r2SCAN meta-GGA gives selenium at the oxygen position (Se_O) in In2La6CO in P4/mmm, tetragonal (substituted fraction x = 1/4) a density of states within about 0.4 eV of the Fermi level of 0.558 states/eV per atom. r2SCAN meta-GGA predicts that HfZrC (hafnium zirconium carbide) in Pmn21, orthorhombic has a density of states within about 0.4 eV of the Fermi level of 0.572 states/eV per atom. MS2 gives Hf substituting for Ti (next to 6 Ta and 8 W) in TiTaW2 in P-3m1 (16.7% Hf) a density of states within about 0.4 eV of the Fermi level of 0.986 states/eV per atom. DFT (PBE) predicts that the (010) surface of PdSn in Pnma (5.9 Å film) has a density of states within about 0.4 eV of the Fermi level of 0.483 states/eV per atom. DFT (PBEsol) gives the Ca-Zn-Cu compound CaZn2Cu3 in Cmmm, orthorhombic a density of states within about 0.4 eV of the Fermi level of 0.435 states/eV per atom. r2SCAN meta-GGA gives a neutral Cu vacancy in Cu in Fm-3m (27-atom cell) a density of states within about 0.4 eV of the Fermi level of 0.259 states/eV per atom. DFT (PBE) predicts that vanadium at the tantalum position in TaCuS2 (tantalum copper sulfide) in P63mc, hexagonal (substituted fraction x = 1/8) has a density of states within about 0.4 eV of the Fermi level of 0.074 states/eV per atom. r2SCAN meta-GGA gives Hf substituting for Zr (site 1 of 2) in Zr3WRu2Si3 in Amm2 (16.7% Hf) a density of states within about 0.4 eV of the Fermi level of 0.340 states/eV per atom. r2SCAN+SOC predicts that phosphorus at the carbon position (P_C) in TiTaC2 (titanium tantalum carbide) in R-3m, rhombohedral (substituted fraction x = 1/14) has a density of states within about 0.4 eV of the Fermi level of 0.294 states/eV per atom. PW91 gives CsCl-type ruthenium monoaluminide a density of states within about 0.4 eV of the Fermi level of 0.759 states/eV per atom. DFT-LDA gives LiWO3 (lithium tungsten oxide) in R-3c, rhombohedral a density of states within about 0.4 eV of the Fermi level of 0.275 states/eV per atom. DFT (PBE) gives the (11-20) surface of InBi in P63/mmc (6.5 Å film) a density of states within about 0.4 eV of the Fermi level of 0.607 states/eV per atom. DFT (PBEsol) predicts that a neutral Te vacancy in RuTe2 in Pa-3 (24-atom cell) has a density of states within about 0.4 eV of the Fermi level of 0.386 states/eV per atom. DFT-LDA predicts that TiMoS4 in P-6m2 (remark: doubtful) has a density of states within about 0.4 eV of the Fermi level of 0.225 states/eV per atom. DFT (PBEsol) predicts that indium at the aluminum position (In_Al) (next to 5 Al and 6 Cu) in eta2-CuAl in C2/m, monoclinic (substituted fraction x = 1/15) has a density of states within about 0.4 eV of the Fermi level of 0.199 states/eV per atom. rev-vdW-DF2 gives a neutral O interstitial in PtTe in R-3m (28-atom cell) a density of states within about 0.4 eV of the Fermi level of 0.447 states/eV per atom. DFT (PBE) gives CdCu3O4 (cadmium copper oxide) in P3m1, trigonal a density of states within about 0.4 eV of the Fermi level of 0.912 states/eV per atom, a spin polarisation near the Fermi level of -16.93 % and a largest spin moment on one atom of 0.351 μB. DFT (PBEsol) gives titanium at the vanadium position (Ti_V) in C40 vanadium disilicide in P6422, hexagonal (dopant: Ti, 16.7%) a density of states within about 0.4 eV of the Fermi level of 0.420 states/eV per atom. LDA (VWN) predicts that hafnium at the niobium position (Hf_Nb) in Nb2TaCN2 in Immm, orthorhombic (dopant: Hf, 25%) has a density of states within about 0.4 eV of the Fermi level of 0.378 states/eV per atom. optB88-vdW gives tantalum digermanide in P3212, trigonal a density of states within about 0.4 eV of the Fermi level of 0.320 states/eV per atom. DFT (PBE) predicts that ordered CoNiSi3.5Ge0.5 in Fmm2, orthorhombic has a density of states within about 0.4 eV of the Fermi level of 0.228 states/eV per atom. DFT (PBE) predicts that hexagonal PbPt(11-20) surface (6.5-Å-thick slab) has a density of states within about 0.4 eV of the Fermi level of 0.503 states/eV per atom. r2SCAN meta-GGA gives carbon at the boron position (C_B) in ScRh3B (scandium rhodium boride) in R-3m, rhombohedral (substituted fraction x = 1/7) a density of states within about 0.4 eV of the Fermi level of 0.477 states/eV per atom. DFT (PBE) predicts that chlorine at the boron position (Cl_B) in LaRu3B2 (lanthanum ruthenium boride) in P6/mmm, hexagonal (substituted fraction x = 1/12) has a density of states within about 0.4 eV of the Fermi level of 0.682 states/eV per atom.